DFT results

According to HSE06 on r²SCAN geometries, an O atom (bonded to 3 Zn; to 4 Zn without the defect; 3.74 Å from the defect) at interstitial H (charge -1; as a hydroxyl; nearest metals Zn at 2.3 Å, Zn at 2.3 Å, Ga at 2.4 Å, Zn at 2.4 Å and Zn at 2.6 Å) in non-crystalline Ga-Zn oxide of metal composition Ga:Zn = 1:5 (remark: such values missed their lab check; a learned potential made the glass; it may ionize in a larger cell; metals trap two of the electrons, and in HSE06 such forms are almost never as stable as charge +1) has an electric quadrupole coupling constant C_Q of the O-17 nucleus of 2.06 MHz. At the DD-r²SCAN level, Cu on B's site in cubic BAs (net spin 2 μB at charge 0 and 1 μB at charge -1) (remark: the spin is unsure; such barriers missed their lab check, and real ones can be far lower) shows a Marcus barrier for valence-band hole capture by the -1 charge state of 0.37 eV. According to PBEsol ΔSCF on r²SCAN+rVV10 geometries, an N atom (in C4H13N2Si; bonded to 2 C and Si, and to Ti of the surface) of the adsorbed product of the step SiH(NMe2)3 → SiH(NMe2)2* + NMe2* on TiN(100) (clean surface) (coverage 0.86 per nm²) (remark: not checked against measurements; the program warned about the relaxation's electronic state; the product may have lower forms; the hole is probably overscreened in this small cell) has a ΔBE(N 1s) vs. N bonded to 2 C and Si in SiH(NMe2)3(g) (adsorbate-free surface work function added) of -1.67 eV. At the rev-vdW-DF2 level, subsurface N_i beneath Al/Ni-terminated NiAl(110) (the most weakly bound atom of an adsorbed layer of 10.0 N atoms/nm² (7 per cell), with the others left on the surface, most stable site up to 2.15 Å deep) (remark: the layer reconstructs the surface, and other reconstructions may be lower) shows a maximum host displacement Δr$_{max}$ due to all N atoms in the cell of 1.92 Å and an energy cost of the host-lattice distortion caused by all N atoms in the cell together of 6.77 eV.